DFT results

Na2MgNb4O8 in P2/c by the Bethe-Salpeter equation (on r2SCAN's bands) → Eb^BSE (lowest singlet exciton) 0.201 eV
NaAcS2 in I41/amd by the Bethe-Salpeter equation (on r2SCAN's bands) → Eb^BSE (lowest singlet exciton) 0.388 eV, energy of the first bright exciton relative to the lowest singlet exciton 0.000 meV, E(first non-dark singlet) − E(S1) 0.000 meV, total oscillator strength of the lowest bright exciton 0.22 per nm³, f_osc (first bright exciton, optimal polarization) 0.7 per nm³
SnO2 in I4/m by the Bethe-Salpeter equation (on r2SCAN's bands) → Eb^BSE (lowest singlet exciton) 0.416 eV, E(first non-dark singlet) − E(S1) 373 meV [measured: SnO2 (rutile, P42/mnm): exciton binding energy = 0.033 eV (single crystal, 1.3 K, Rydberg of series n = 2 to 5, exciton absorption series)]
KMgHF2 in P-3m1 by the Bethe-Salpeter equation (on r2SCAN's bands) → Eb^BSE (lowest singlet exciton) 1.604 eV, singlet–triplet exchange splitting of the lowest exciton 504.2 meV, f_osc (first bright exciton, optimal polarization) 13.5 per nm³, total oscillator strength of the lowest bright exciton 8.99 per nm³, E(first non-dark singlet) − E(S1) 0.000 meV, energy of the first bright exciton relative to the lowest singlet exciton 0.000 meV
LiMg6CoTa4O18 in P3 by the Bethe-Salpeter equation (on r2SCAN's bands) → Eb^BSE (lowest singlet exciton) 2.169 eV, energy of the first bright exciton relative to the lowest singlet exciton 1620 meV, E(first non-dark singlet) − E(S1) 1051 meV, total oscillator strength of the lowest bright exciton 0.22 per nm³, f_osc (first bright exciton, optimal polarization) 0.3 per nm³, singlet–triplet exchange splitting of the lowest exciton 684.4 meV
K3NbO4 in P2/c, gap: G0W0 by the Bethe-Salpeter equation (on r2SCAN's bands) → Eb^BSE (lowest singlet exciton) 1.662 eV, energy of the first bright exciton relative to the lowest singlet exciton 77 meV, E(first non-dark singlet) − E(S1) 19 meV, total oscillator strength of the lowest bright exciton 0.22 per nm³, f_osc (first bright exciton, optimal polarization) 0.6 per nm³, singlet–triplet exchange splitting of the lowest exciton 399.4 meV
KAcS2 in P4/mmm by the Bethe-Salpeter equation (on r2SCAN's bands) → Eb^BSE (lowest singlet exciton) 0.270 eV, singlet–triplet exchange splitting of the lowest exciton 16.2 meV, f_osc (first bright exciton, optimal polarization) 1.0 per nm³, total oscillator strength of the lowest bright exciton 0.66 per nm³, E(first non-dark singlet) − E(S1) 0.000 meV, energy of the first bright exciton relative to the lowest singlet exciton 0.000 meV
Rb2ErCl5 in Pnma by the Bethe-Salpeter equation (on r2SCAN's bands) → Eb^BSE (lowest singlet exciton) 1.479 eV, singlet–triplet exchange splitting of the lowest exciton 218.6 meV, E(first non-dark singlet) − E(S1) 6 meV, energy of the first bright exciton relative to the lowest singlet exciton 338 meV
Mg2AsI6Br in P-1 by the Bethe-Salpeter equation (on r2SCAN's bands) → Eb^BSE (lowest singlet exciton) 0.915 eV, energy of the first bright exciton relative to the lowest singlet exciton 179 meV, E(first non-dark singlet) − E(S1) 34 meV, total oscillator strength of the lowest bright exciton 0.60 per nm³, f_osc (first bright exciton, optimal polarization) 1.8 per nm³, singlet–triplet exchange splitting of the lowest exciton 505.5 meV
Rb2Li2Mg3H5F5 in Immm by the Bethe-Salpeter equation (on r2SCAN's bands) → Eb^BSE (lowest singlet exciton) 0.963 eV, singlet–triplet exchange splitting of the lowest exciton 532.9 meV, f_osc (first bright exciton, optimal polarization) 8.4 per nm³, total oscillator strength of the lowest bright exciton 2.82 per nm³, E(first non-dark singlet) − E(S1) 0.000 meV, energy of the first bright exciton relative to the lowest singlet exciton 0.000 meV
CsHgSb in Cmcm by the Bethe-Salpeter equation (on r2SCAN's bands) → Eb^BSE (lowest singlet exciton) 0.140 eV, E(first non-dark singlet) − E(S1) 0.000 meV
BNH in Cm by the Bethe-Salpeter equation (on r2SCAN's bands) → Eb^BSE (lowest singlet exciton) 1.076 eV, energy of the first bright exciton relative to the lowest singlet exciton 0.000 meV, E(first non-dark singlet) − E(S1) 0.000 meV, total oscillator strength of the lowest bright exciton 9.53 per nm³, f_osc (first bright exciton, optimal polarization) 28.6 per nm³, singlet–triplet exchange splitting of the lowest exciton 142.0 meV
Cs4Fe3AuAl3H18 in P-1 by the Bethe-Salpeter equation (on r2SCAN's bands) → Eb^BSE (lowest singlet exciton) 1.517 eV, E(first non-dark singlet) − E(S1) 1147 meV, singlet–triplet exchange splitting of the lowest exciton 459.8 meV
B6O7N5H11 in P21 by the Bethe-Salpeter equation (on r2SCAN's bands) → Eb^BSE (lowest singlet exciton) 1.579 eV, singlet–triplet exchange splitting of the lowest exciton 329.2 meV, f_osc (first bright exciton, optimal polarization) 23.7 per nm³, total oscillator strength of the lowest bright exciton 7.88 per nm³, E(first non-dark singlet) − E(S1) 12 meV, energy of the first bright exciton relative to the lowest singlet exciton 12 meV
C8H8BNF2 in P21 by the Bethe-Salpeter equation (on r2SCAN's bands) → Eb^BSE (lowest singlet exciton) 1.274 eV, energy of the first bright exciton relative to the lowest singlet exciton 0.000 meV, E(first non-dark singlet) − E(S1) 0.000 meV, total oscillator strength of the lowest bright exciton 0.64 per nm³, f_osc (first bright exciton, optimal polarization) 1.9 per nm³, singlet–triplet exchange splitting of the lowest exciton 1283.5 meV
Sn(NH3)ICl in P1 by the Bethe-Salpeter equation (on r2SCAN's bands) → Eb^BSE (lowest singlet exciton) 0.634 eV, energy of the first bright exciton relative to the lowest singlet exciton 0.000 meV, E(first non-dark singlet) − E(S1) 0.000 meV, total oscillator strength of the lowest bright exciton 5.67 per nm³, f_osc (first bright exciton, optimal polarization) 17.0 per nm³, singlet–triplet exchange splitting of the lowest exciton 580.1 meV